At the GGA-PBE level, Ca₈P₂SbAsI₄ (P1̄) shows a formation energy of -1.41 eV/atom.

At the GGA-PBEsol level, ordered Ti₀.₂₅Zr₀.₇₅S₂ (R3̄m) shows a formation energy of -1.51 eV/atom.